| Formula | System | Theory | Remark | Result |
|---|---|---|---|---|
| isolated neutral Mg–Sc atom pair | most stable electronic state found, E = 0 for the dissociated atoms | scalar-relativistic CCSD(T) | not checked against measurements | interaction potential at an internuclear distance of 0.15 Å 9026.0 eV; interaction potential at an internuclear distance of 0.2 Å 5182.6 eV; interaction potential at an internuclear distance of 0.25 Å 3250.0 eV; interaction potential at an internuclear distance of 0.3 Å 2200.8 eV; interaction potential at an internuclear distance of 0.35 Å 1580.7 eV; interaction potential at an internuclear distance of 0.4 Å 1134.7 eV |
| isolated neutral Ne–Co atom pair | most stable electronic state found, E = 0 for the dissociated atoms | scalar-relativistic PBE0 | not checked against measurements | interaction potential at an internuclear distance of 0.45 Å 729.6 eV; interaction potential at an internuclear distance of 0.5 Å 523.3 eV; interaction potential at an internuclear distance of 0.6 Å 289.5 eV; interaction potential at an internuclear distance of 0.7 Å 173.5 eV; interaction potential at an internuclear distance of 0.8 Å 108.9 eV; interaction potential at an internuclear distance of 0.9 Å 68.56 eV |
| isolated neutral Nb–Ba atom pair | most stable electronic state found, E = 0 for the dissociated atoms | scalar-relativistic r²SCAN | not checked against measurements | interaction potential at an internuclear distance of 1.4 Å 53.31 eV; interaction potential at an internuclear distance of 1.5 Å 35.08 eV; interaction potential at an internuclear distance of 1.6 Å 22.65 eV; interaction potential at an internuclear distance of 1.8 Å 8.695 eV; interaction potential at an internuclear distance of 2 Å 2.658 eV; interaction potential at an internuclear distance of 2.2 Å 0.024 eV |
| isolated neutral H–As atom pair | most stable electronic state found, E = 0 for the dissociated atoms | scalar-relativistic PBE0 | not checked against measurements | interaction potential at an internuclear distance of 1.2 Å -1.276 eV; interaction potential at an internuclear distance of 1.3 Å -2.225 eV |